## Ba2RuAlO6 in R-3m, neutral Ru antisite on the Al site (Ru_Al) (site 1 of 2), relative to the pure elements, supercell of 40 atoms
MACE-MPA-0 (machine-learned potential) results
remark: not the ground state
defect formation energy: 4.78 eV

## Hf4RhAu in P4/mmm, neutral vacancy on the Hf sublattice (V_Hf) (12-fold site), relative to the pure elements, supercell of 24 atoms
r²SCAN results
defect formation energy: 3.52 eV

## Co2Ni6SiGe3 in Pm, neutral Si antisite on the Co site (Si_Co) (next to 3 Ge, 8 Ni and 2 Si), relative to the pure elements, supercell of 24 atoms
DFT-LDA results
remark: doubtful: it includes the strain energy of another functional's geometry
defect formation energy: 1.16 eV

## WMoRuIr in Pmmm, neutral vacancy on the Ir sublattice (V_Ir), relative to the pure elements, supercell of 32 atoms
MACE-MPA-0 (machine-learned potential) results
defect formation energy: 3.76 eV

## Sn2Ge3Si7 in Pm, neutral Ge vacancy (site 3 of 3), 24-atom cell, from the pure elements
HSE results
remark: doubtful: it includes the strain energy of another functional's geometry
defect formation energy: 2.93 eV

## La4PtSeS2 in P2/m, neutral vacancy on the S sublattice (V_S) (site 1 of 2), relative to the pure elements, supercell of 32 atoms
GGA-PBEsol results
defect formation energy: 5.03 eV

## InGa6AlP8 in P1, neutral Ga vacancy (site 2 of 6), 32-atom cell, from the pure elements
r²SCAN results
defect formation energy: 3.08 eV

## BaSrZnAs2 in Cmc21, neutral Sr-on-Ba antisite, 30-atom cell, from the pure elements
r²SCAN-L results
remark: doubtful: it includes the strain energy of another functional's geometry
defect formation energy: 0.17 eV

## In2Ga3BAs6 in Pmm2, neutral vacancy on the As sublattice (V_As) (site 2 of 6), relative to the pure elements, supercell of 24 atoms
HSE results
remark: doubtful: it includes the strain energy of another functional's geometry
defect formation energy: 2.60 eV

## Sc6Ru5Fe in Immm, neutral Sc antisite on the Ru site (Sc_Ru) (site 2 of 3), relative to the pure elements, supercell of 24 atoms
GGA-PBEsol results
defect formation energy: 0.85 eV

## Zn7S5SeTe in R3m, neutral Se antisite on the S site (Se_S) (site 1 of 5), relative to the pure elements, supercell of 42 atoms
r²SCAN results
defect formation energy: 0.26 eV

## MgZnGa in C2/m, neutral Ar interstitial, 24-atom cell, from the pure elements
HSE results
remark: doubtful: it includes the strain energy of another functional's geometry
defect formation energy: 4.44 eV

## GaAl2N2As in P3m1, neutral N vacancy (site 1 of 4), 48-atom cell, from the pure elements
HSE results
remark: doubtful: it includes the strain energy of another functional's geometry
defect formation energy: 2.60 eV

## padmaite (PdBiSe), neutral Pd antisite on the Se site (Pd_Se), relative to the pure elements, supercell of 24 atoms
GGA-PBEsol results
defect formation energy: 1.41 eV

## CdZn6O7 in Imm2, neutral O vacancy (site 4 of 4), 28-atom cell, from the pure elements
DFT-LDA results
remark: doubtful: it includes the strain energy of another functional's geometry
defect formation energy: 3.37 eV

## Hf6IrSb2 in P31m, neutral Ir-on-Hf antisite (14-fold site), 27-atom cell, from the pure elements
DFT-LDA results
remark: doubtful: it includes the strain energy of another functional's geometry
defect formation energy: 1.23 eV

## CdRhF6 in R-3, neutral interstitial Rh (Rh_i), relative to the pure elements, supercell of 32 atoms
GGA-PBEsol results
defect formation energy: 0.32 eV

## Hf4CuS8 in I-4m2, neutral S vacancy (3-fold site), 26-atom cell, from the pure elements
SevenNet-l3i5 (machine-learned potential) results
defect formation energy: 3.88 eV

## SnGe in Cm, neutral Li interstitial (Li_i), supercell of 36 atoms, under tin-rich conditions
r²SCAN+SOC results
remark: doubtful: it includes the strain energy of another functional's geometry
defect formation energy: -0.27 eV

## Hf2GeSiO8 in Cmmm, neutral H interstitial (H_i), relative to the pure elements, supercell of 24 atoms
r²SCAN+D3(BJ)-ATM results
defect formation energy: 0.92 eV

## Ga8N3P3Sb2 in Pm, neutral Li interstitial (Li_i), relative to the pure elements, supercell of 32 atoms
r²SCAN results
defect formation energy: -0.75 eV

## In3Ga3P2Sb4 in Cm, neutral Sb antisite on the Ga site (Sb_Ga) (next to 2 P and 2 Sb), relative to the pure elements, supercell of 36 atoms
r²SCAN results
defect formation energy: 1.06 eV

## Fe6ZnInN2 in Fm-3m, neutral C interstitial (C_i), relative to the pure elements, supercell of 40 atoms
r²SCAN results
remark: doubtful: it includes the strain energy of another functional's geometry
defect formation energy: 2.94 eV

## WMo3S6Te2 in P-6m2, neutral interstitial Mo (Mo_i), relative to the pure elements, supercell of 36 atoms
rVV10 results
remark: doubtful: the cells may differ in a second way, such as a distortion that only some of them made, so their differences needn't come from the stated change
defect formation energy: 2.83 eV

## MgHg2Zn2S5 in R3m, neutral O interstitial (O_i), relative to the pure elements, supercell of 30 atoms
GGA-PBEsol results
defect formation energy: -0.67 eV

## Ti2Ru2NiAl in P3m1, neutral vacancy on the Ru sublattice (V_Ru) (next to 2 Al, 3 Ni, 3 Ru and 6 Ti), relative to the pure elements, supercell of 36 atoms
r²SCAN+rVV10 results
defect formation energy: 2.17 eV

## Si2Te, neutral Si antisite on the Te site (Si_Te) in a sheet, supercell of 24 atoms, under silicon-rich conditions
r²SCAN results
defect formation energy: 1.45 eV

## In3Se4, neutral vacancy on the In sublattice (V_In) (6-fold site) in a sheet, supercell of 28 atoms, under indium-rich conditions
GGA-PBEsol results
defect formation energy: 0.98 eV

## Ru2CoNi3Al6 in P4mm, neutral vacancy on the Ni sublattice (V_Ni) (next to 8 Al, 1 Co and 5 Ni), relative to the pure elements, supercell of 48 atoms
BEEF-vdW results
remark: doubtful: it includes the strain energy of another functional's geometry
defect formation energy: 1.44 eV

## Sr2Ca4La in P3m1, neutral Sr antisite on the La site (Sr_La), relative to the pure elements, supercell of 28 atoms
r²SCAN results
defect formation energy: 0.03 eV

## Ti3Ta2Ge3 in P6_3/mcm, neutral C interstitial (C_i), relative to the pure elements, supercell of 32 atoms
GGA-PBEsol results
defect formation energy: -2.31 eV

## Mo2S2SeTe in R3m, neutral Mo antisite on the S site (Mo_S) (site 2 of 2), relative to the pure elements, supercell of 24 atoms
HSE results
remark: doubtful: it includes the strain energy of another functional's geometry
defect formation energy: 5.50 eV